Simulation summary

| formula | symmetry | system | method | remark | maximum zone-center phonon frequency (no LO-TO splitting) [1/cm] |
|---|---|---|---|---|---|
| SnBi12O20 | I23 | [111] axis strained uniaxially by -2.4% | r2SCAN meta-GGA | without LO-TO splitting | 646 |